First-principles data

Task: estimate the GGA-PBEsol result for bismuth arsenide (BiAs₆) (C2/m).
Answer: volumetric mass density 7.306 g/cm³, nearest-neighbor distance averaged over all atoms 2.713 angstrom, unit-cell edge length a 11.78 angstrom, lattice constant b 3.908 angstrom, c 8.393 angstrom and conventional unit cell angle β 129.2 degrees

Task: estimate the GGA-PBEsol result for In₄B₂P₃Sb₂As (Cm).
Answer: volumetric mass density 5.888 g/cm³, nearest-neighbor distance averaged over all atoms 2.356 angstrom, unit-cell edge length a 11.69 angstrom, lattice constant b 3.362 angstrom, c 13.60 angstrom and conventional unit cell angle β 109.6 degrees

Task: estimate the GGA-PBEsol result for high-pressure clinoenstatite (MgSiO₃) (C2/c).
Answer: volumetric mass density 3.293 g/cm³, nearest-neighbor distance averaged over all atoms 1.707 angstrom, unit-cell edge length a 9.389 angstrom, lattice constant b 8.824 angstrom, c 5.000 angstrom and conventional unit cell angle β 102.1 degrees
In experiments on MgSiO3 (enstatite, Pbca), the density is 3.194 g/cm³ (at STP).

Q: What does PBE+D3(BJ) give for Sb₃B₅N₈ (P3m1)?
A: The volumetric mass density is 4.709 g/cm³, the nearest-neighbor distance averaged over all atoms is 1.783 angstrom, the unit-cell edge length a is 2.754 angstrom, the c is 28.54 angstrom and the average first-shell bond length around the Sb site is 2.155 angstrom.